compound  space group  case  method  result
orthorhombic NaInSb4  Pnma  temperature: 300  r2SCAN  κL along the highest-κ direction at 300 K (r2SCAN, BTE) 1.27 W/(m·K); directionally averaged lattice thermal conductivity κl at 300 K for a monoisotopic composition (Peierls–Boltzmann equation, r2SCAN) 0.62 W/(m·K); 4-phonon to total scattering rate ratio for heat-carrying modes (phonon BTE, r2SCAN, 300 K) 25.5 %; phonon mean-free-path at a normalised accumulated thermal conductivity of 0.5 at 300 K (Peierls–Boltzmann equation, r²SCAN) 9.1 nm; r2SCAN phonon thermal conductivity in the a direction at 300 K from Boltzmann transport theory 0.30 W/(m·K); r2SCAN lattice thermal conductivity κL in the b direction at 300 K from the phonon Boltzmann equation 1.27 W/(m·K)
trigonal InSbSiO6  P312  -  HSE06  formation energy per atom -1.92 eV atom⁻¹
triclinic CuAgP4  P-1  -  r2SCAN  total magnetic moment per atom 0.00 μB/atom
orthorhombic InWO4  Pnma  compare: mixture  PBEsol  PBEsol equilibrium volume 16.73 Å³ per atom; PBEsol formation energy -1.878 eV atom⁻¹
monoclinic Li2MgSc4Si8O24  C2/m  -  r2SCAN  bulk elastic modulus 84 GPa
tetragonal Mg6Cd2SeS7  P-4m2  -  HSE06  calculated electronic band gap 2.82 eV
hexagonal DyTaB4(11-24)  P6/mmm  -  r2SCAN  work function φ 3.57 eV
Sr3Mn2O7  I4/mmm  -  r2SCAN  wavenumber of the lowest optical phonon at the Γ point 104 cm^-1